Calculated properties

## LaVF$_7$ [No. 59]
r2SCAN+U+rVV10 results
E$_{form}$: -3.6 eV per atom

## tetragonal MnCuAs [No. 129]
r2SCAN+rVV10 results
bulk modulus K: 88 GPa

## Y2CrC2 [Pnma], (101) surface
r2SCAN results
WF: 3.1 eV

## TiGeSb$_2$S$_6$ [No. 182], (11-26) facet
r2SCAN+rVV10 results
remark: perhaps lowered by a distortion
γ$_{surf}$: 0.2 J m-2

## TiMn$_2$ [No. 139], NM calculation
r2SCAN results
ρ: 7.19 g cm⁻³
cohesion energy: 3.59 eV per atom
D(E$_F$): 0.631 per eV per atom

## HfTaNb2S2 [P4mm]
MS2 results
shear modulus G: 54 GPa
Young's modulus of elasticity: 133 GPa

## Cu$_3$GaO$_3$ [No. 71]
r2SCAN results
ρ: 4.67 g cm⁻³
formation energy ΔE$_{cp}$ relative to the most competing phases: 198 meV per atom
cohesion energy: 4.18 eV per atom

## Ba$_4$Bi$_2$O [No. 107]
HSE06 results
calculated band gap: 1.1 eV

## Cr2Zn [I4/mmm]
r2SCAN results
mean atomic volume: 14 Å3/atom

## Bi$_4$Ni$_6$O$_{19}$ [No. 197]
r2SCAN results
magnetization M: 0.1 μ_B/atom

## MnPdSb6 [Pn-3], double counting: fixed, kelvin: 600
PBEsol+DMFT at 600 K with a fixed double counting, paramagnetic results
charge gap of the paramagnetic DMFT solution: 0.0 eV
maximum persistent local moment μ$_{loc}$ (one Cartesian component, paramagnetic DMFT): 2.20 Bohr magnetons
largest instantaneous local magnetic moment along one axis from DMFT: 2.76 Bohr magnetons

## Fe3O4 [I212121]
r2SCAN+U results
ρ: 5.08 g cm⁻³
formation energy ΔE$_{cp}$ relative to the most competing phases: 16 meV per atom
measured: Fe3O4 (spinel, Fd-3m): density = 5.24 g/cm³ (X-ray density)

## BiCoMn2O6 [P21/m]
r2SCAN+U+rVV10 results
site magnetic moment (max.): 3.29 Bohr magnetons
saturation magnetic polarisation J$_s$: 0.00 T
energy change from FM to the most stable non-FM ordering: -16 meV per magnetic atom

## BeO [No. 205]
r2SCAN results
bulk modulus K: 202 GPa
measured: BeO (wurtzite, P63mc): bulk modulus = 224 GPa

## CeMnO$_3$ [No. 62]
r2SCAN+U results
remark: not an altermagnet
maximum spin polarization of the current over all directions: 0.00 %
maximum altermagnetic splitting ΔE$_{max}$: 0.00 eV
average altermagnetic (AM) splitting of opposite-spin bands: 0.000 eV

## Fe$_3$Al$_4$Ge [No. 129]
r2SCAN results
magnetization M: 0.0 μ_B/atom

## Zr$_3$Si [No. 82]
r2SCAN results
mean atomic volume: 21 Å3/atom

## SrTi2H6 [Pnma]
r2SCAN results
E$_{form}$: -0.5 eV per atom

## Ge3ReO8 [Pmn21]
HSE06 results
magnetization M: 0.0 μ_B/atom

## Tl$_4$TiO$_4$ [No. 2]
r2SCAN results
ρ: 8.34 g cm⁻³
formation energy ΔE$_{cp}$ relative to the most competing phases: 34 meV per atom
cohesion energy: 4.28 eV per atom

## Fe$_4$CoPt$_2$Ga [No. 123]
r2SCAN results
site magnetic moment (max.): 3.03 Bohr magnetons
saturation magnetic polarisation J$_s$: 1.57 T
abs(P(E$_F$)): 44 %
energy change from FM to the most stable non-FM ordering: 10 meV per magnetic atom

## NiZnAs [No. 216]
r2SCAN+rVV10 results
mean atomic volume: 15 Å3/atom

## HfSbSiSe$_6$ [No. 14]
r2SCAN+rVV10 results
mean atomic volume: 26 Å3/atom

## NbIn5Al [Pmm2]
PET-MAD, harmonic, on a structure that the potential relaxed and DFT didn't results
lowest Γ-point optical phonon frequency from a machine-learned potential (negative if imaginary): -10 cm^-1
highest Γ-point phonon frequency without LO-TO splitting (machine-learning potential): 335 cm^-1
lowest cell-doubling zone-boundary phonon frequency (MLIP, imaginary modes shown as negative): -10 cm^-1
MLIP minimum phonon frequency ω$_{min}$ (negative if imaginary, otherwise 0): -10 cm^-1
highest phonon wavenumber calculated with a machine-learning force field: 339 cm^-1

## Mn2TiO6 [Pc]
r2SCAN results
ρ: 4.95 g cm⁻³
formation energy ΔE$_{cp}$ relative to the most competing phases: 26 meV per atom
cohesion energy: 5.55 eV per atom

## La2ZrTi4N8 [I4/mmm]
r2SCAN results
calculated band gap: 0.0 eV

## CdGaAsPo [No. 156]
r2SCAN results
magnetization M: 0.0 μ_B/atom

## FrMoO$_3$F [No. 100]
HSE06 with spin-orbit coupling results
calculated band gap: 3.0 eV

## VSbF$_8$ [No. 4]
r2SCAN+rVV10 results
mean atomic volume: 14 Å3/atom

## Pb$_4$Fe$_3$ScO$_4$(BO$_3$)$_4$ [No. 14]
r2SCAN+U+rVV10 results
E$_{form}$: -2.2 eV per atom

## Ba$_{21}$Bi$_8$Br$_{18}$ [No. 225]
r2SCAN results
ρ: 4.37 g cm⁻³
formation energy ΔE$_{cp}$ relative to the most competing phases: 37 meV per atom
cohesion energy: 3.77 eV per atom

## FeCoAl$_3$ [No. 107], compare: mixture
BEEF-vdW against the same mixture relaxed again results
reaction energy for formation from competing phases with the BEEF-vdW functional: 30 meV per atom